Computed values

Mg2AcCa (space group #225) by r2SCAN meta-GGA => plasma frequency 3.85 eV, rms Fermi velocity 4.40 ×10⁵ m/s, resistivity times mean free path 15.5 ×10⁻¹⁶ Ω m²
Zn2IrLa (space group #63) by r2SCAN meta-GGA => plasma frequency 3.94 eV, rms Fermi velocity 4.77 ×10⁵ m/s, resistivity times mean free path 16.5 ×10⁻¹⁶ Ω m², lowest plasma frequency 2.48 eV, highest plasma frequency 4.70 eV, resistivity times mean free path along best axis 11.7 ×10⁻¹⁶ Ω m²
Y4Mg5In (space group C2/m) by r2SCAN meta-GGA => plasma frequency 2.81 eV, rms Fermi velocity 3.67 ×10⁵ m/s, resistivity times mean free path 24.9 ×10⁻¹⁶ Ω m², lowest plasma frequency 2.65 eV, highest plasma frequency 3.09 eV, resistivity times mean free path along best axis 22.1 ×10⁻¹⁶ Ω m²
PdSr3As4 (space group #71) by r²SCAN+rVV10 => plasma frequency 1.60 eV, rms Fermi velocity 3.80 ×10⁵ m/s, resistivity times mean free path 80.2 ×10⁻¹⁶ Ω m², lowest plasma frequency 0.91 eV, highest plasma frequency 2.22 eV, resistivity times mean free path along best axis 49.1 ×10⁻¹⁶ Ω m²
NiNb4S8 (space group P63/mmc) by r2SCAN meta-GGA => plasma frequency 1.26 eV, rms Fermi velocity 1.84 ×10⁵ m/s, resistivity times mean free path 61.2 ×10⁻¹⁶ Ω m², lowest plasma frequency 0.85 eV, highest plasma frequency 1.42 eV, resistivity times mean free path along best axis 49.3 ×10⁻¹⁶ Ω m²
TiMoCrMn (space group F-43m) by r2SCAN meta-GGA => plasma frequency 5.00 eV, rms Fermi velocity 4.72 ×10⁵ m/s, resistivity times mean free path 10.5 ×10⁻¹⁶ Ω m², spin polarisation of current -73 %
In2Pd6Sr3 (space group #229) by r2SCAN meta-GGA => plasma frequency 2.97 eV, rms Fermi velocity 4.04 ×10⁵ m/s, resistivity times mean free path 24.3 ×10⁻¹⁶ Ω m²
Sr3Pt2Sn4 (space group C2/m) by r2SCAN meta-GGA => plasma frequency 2.34 eV, rms Fermi velocity 4.73 ×10⁵ m/s, resistivity times mean free path 44.7 ×10⁻¹⁶ Ω m², lowest plasma frequency 1.92 eV, highest plasma frequency 2.54 eV, resistivity times mean free path along best axis 36.0 ×10⁻¹⁶ Ω m²
Al2Ca6NF (space group #225) by r2SCAN meta-GGA => plasma frequency 3.61 eV, rms Fermi velocity 4.15 ×10⁵ m/s, resistivity times mean free path 18.4 ×10⁻¹⁶ Ω m², spin polarisation of current -18 %
Pt2Mg3 (space group #12) by r2SCAN meta-GGA => plasma frequency 5.50 eV, rms Fermi velocity 7.92 ×10⁵ m/s, resistivity times mean free path 13.6 ×10⁻¹⁶ Ω m², lowest plasma frequency 5.19 eV, highest plasma frequency 5.72 eV, resistivity times mean free path along best axis 12.8 ×10⁻¹⁶ Ω m²
PbRhLa (space group #189) by r2SCAN meta-GGA => plasma frequency 2.78 eV, rms Fermi velocity 2.66 ×10⁵ m/s, resistivity times mean free path 19.7 ×10⁻¹⁶ Ω m², lowest plasma frequency 2.65 eV, highest plasma frequency 3.02 eV, resistivity times mean free path along best axis 16.9 ×10⁻¹⁶ Ω m²
Hf2Zr2C3 (space group C2/m) by r2SCAN meta-GGA => plasma frequency 3.66 eV, rms Fermi velocity 4.80 ×10⁵ m/s, resistivity times mean free path 18.6 ×10⁻¹⁶ Ω m², lowest plasma frequency 2.60 eV, highest plasma frequency 4.60 eV, resistivity times mean free path along best axis 12.9 ×10⁻¹⁶ Ω m²
RhMnSi (space group #46) by r2SCAN meta-GGA => plasma frequency 2.70 eV, rms Fermi velocity 3.80 ×10⁵ m/s, resistivity times mean free path 27.8 ×10⁻¹⁶ Ω m², lowest plasma frequency 1.87 eV, highest plasma frequency 3.74 eV, resistivity times mean free path along best axis 14.3 ×10⁻¹⁶ Ω m²
Al2Ba2Sb3 (space group #12) by r²SCAN+rVV10 => plasma frequency 1.79 eV, rms Fermi velocity 4.03 ×10⁵ m/s, resistivity times mean free path 72.2 ×10⁻¹⁶ Ω m², lowest plasma frequency 0.79 eV, highest plasma frequency 2.79 eV, resistivity times mean free path along best axis 33.6 ×10⁻¹⁶ Ω m²
Al4Au2Hf3 (space group #12) by r2SCAN meta-GGA => plasma frequency 3.57 eV, rms Fermi velocity 4.63 ×10⁵ m/s, resistivity times mean free path 19.1 ×10⁻¹⁶ Ω m², lowest plasma frequency 2.76 eV, highest plasma frequency 4.62 eV, resistivity times mean free path along best axis 13.1 ×10⁻¹⁶ Ω m²
Bi2InPd7Te2 (space group #139) by r2SCAN meta-GGA => plasma frequency 4.52 eV, rms Fermi velocity 6.94 ×10⁵ m/s, resistivity times mean free path 17.9 ×10⁻¹⁶ Ω m², lowest plasma frequency 2.55 eV, highest plasma frequency 5.24 eV, resistivity times mean free path along best axis 13.8 ×10⁻¹⁶ Ω m²
Al7Ag2CaSr2 (space group #166) by r2SCAN meta-GGA => plasma frequency 4.55 eV, rms Fermi velocity 6.56 ×10⁵ m/s, resistivity times mean free path 16.6 ×10⁻¹⁶ Ω m², lowest plasma frequency 3.74 eV, highest plasma frequency 4.91 eV, resistivity times mean free path along best axis 14.7 ×10⁻¹⁶ Ω m²
Sn4PtIr3Mg2 (space group #115) by r2SCAN meta-GGA => plasma frequency 3.73 eV, rms Fermi velocity 5.07 ×10⁵ m/s, resistivity times mean free path 19.5 ×10⁻¹⁶ Ω m², lowest plasma frequency 3.14 eV, highest plasma frequency 4.00 eV, resistivity times mean free path along best axis 16.5 ×10⁻¹⁶ Ω m²
Ti5VGa2 (space group P-4m2) by r2SCAN meta-GGA => plasma frequency 1.79 eV, rms Fermi velocity 1.38 ×10⁵ m/s, resistivity times mean free path 23.4 ×10⁻¹⁶ Ω m², lowest plasma frequency 1.75 eV, highest plasma frequency 1.81 eV, resistivity times mean free path along best axis 23.3 ×10⁻¹⁶ Ω m²
In2Pd3RhLa2 (space group #156) by r2SCAN meta-GGA => plasma frequency 4.16 eV, rms Fermi velocity 5.42 ×10⁵ m/s, resistivity times mean free path 16.1 ×10⁻¹⁶ Ω m², lowest plasma frequency 3.02 eV, highest plasma frequency 4.62 eV, resistivity times mean free path along best axis 13.4 ×10⁻¹⁶ Ω m²
La6Ag2Al (space group Immm) by r2SCAN meta-GGA => plasma frequency 1.76 eV, rms Fermi velocity 1.74 ×10⁵ m/s, resistivity times mean free path 30.1 ×10⁻¹⁶ Ω m², lowest plasma frequency 1.69 eV, highest plasma frequency 1.83 eV, resistivity times mean free path along best axis 28.7 ×10⁻¹⁶ Ω m²
AuZr3P (space group #63) by r2SCAN meta-GGA => plasma frequency 3.01 eV, rms Fermi velocity 2.94 ×10⁵ m/s, resistivity times mean free path 17.3 ×10⁻¹⁶ Ω m², lowest plasma frequency 2.35 eV, highest plasma frequency 3.94 eV, resistivity times mean free path along best axis 11.1 ×10⁻¹⁶ Ω m²
RhZn2O4 (space group #91) by r2SCAN meta-GGA => plasma frequency 0.39 eV, rms Fermi velocity 0.69 ×10⁵ m/s, resistivity times mean free path 250 ×10⁻¹⁶ Ω m², lowest plasma frequency 0.35 eV, highest plasma frequency 0.40 eV, resistivity times mean free path along best axis 230 ×10⁻¹⁶ Ω m²
Chevrel-phase YMo6S8 (space group R-3) by r2SCAN meta-GGA => plasma frequency 1.48 eV, rms Fermi velocity 2.06 ×10⁵ m/s, resistivity times mean free path 47.1 ×10⁻¹⁶ Ω m², lowest plasma frequency 1.04 eV, highest plasma frequency 2.11 eV, resistivity times mean free path along best axis 23.2 ×10⁻¹⁶ Ω m²
Bi6In5 (space group #71) by r²SCAN+rVV10 => plasma frequency 5.11 eV, rms Fermi velocity 8.30 ×10⁵ m/s, resistivity times mean free path 16.5 ×10⁻¹⁶ Ω m², lowest plasma frequency 4.73 eV, highest plasma frequency 5.65 eV, resistivity times mean free path along best axis 13.9 ×10⁻¹⁶ Ω m²
UNi2Na2Se4 (space group #2) by r2SCAN meta-GGA => plasma frequency 1.16 eV, rms Fermi velocity 2.05 ×10⁵ m/s, resistivity times mean free path 81.9 ×10⁻¹⁶ Ω m², lowest plasma frequency 0.21 eV, highest plasma frequency 1.79 eV, resistivity times mean free path along best axis 38.1 ×10⁻¹⁶ Ω m²
VTi3Ge2C2 (space group #156) by r2SCAN meta-GGA => plasma frequency 4.29 eV, rms Fermi velocity 4.54 ×10⁵ m/s, resistivity times mean free path 13.0 ×10⁻¹⁶ Ω m², lowest plasma frequency 3.24 eV, highest plasma frequency 4.73 eV, resistivity times mean free path along best axis 10.8 ×10⁻¹⁶ Ω m²
V2MnPd9 (space group P4/mmm) by r2SCAN meta-GGA => plasma frequency 3.42 eV, rms Fermi velocity 2.92 ×10⁵ m/s, resistivity times mean free path 13.6 ×10⁻¹⁶ Ω m², lowest plasma frequency 1.93 eV, highest plasma frequency 3.97 eV, resistivity times mean free path along best axis 10.5 ×10⁻¹⁶ Ω m²
Bi2SrAs2 (space group #166) by r²SCAN+rVV10 => plasma frequency 3.96 eV, rms Fermi velocity 7.80 ×10⁵ m/s, resistivity times mean free path 25.4 ×10⁻¹⁶ Ω m², lowest plasma frequency 1.43 eV, highest plasma frequency 4.75 eV, resistivity times mean free path along best axis 18.0 ×10⁻¹⁶ Ω m²
Zr2NbGe (space group P4/mmm) by r2SCAN meta-GGA => plasma frequency 3.84 eV, rms Fermi velocity 3.60 ×10⁵ m/s, resistivity times mean free path 13.0 ×10⁻¹⁶ Ω m², lowest plasma frequency 3.24 eV, highest plasma frequency 4.10 eV, resistivity times mean free path along best axis 11.2 ×10⁻¹⁶ Ω m²
Sc3Ru3GaGe2 (space group P-62m) by r2SCAN meta-GGA => plasma frequency 2.79 eV, rms Fermi velocity 3.44 ×10⁵ m/s, resistivity times mean free path 23.1 ×10⁻¹⁶ Ω m², lowest plasma frequency 1.28 eV, highest plasma frequency 4.49 eV, resistivity times mean free path along best axis 9.49 ×10⁻¹⁶ Ω m²
Pd8Ti2Ge (space group #71) by r2SCAN meta-GGA => plasma frequency 2.28 eV, rms Fermi velocity 2.70 ×10⁵ m/s, resistivity times mean free path 31.0 ×10⁻¹⁶ Ω m², lowest plasma frequency 1.49 eV, highest plasma frequency 2.77 eV, resistivity times mean free path along best axis 18.5 ×10⁻¹⁶ Ω m²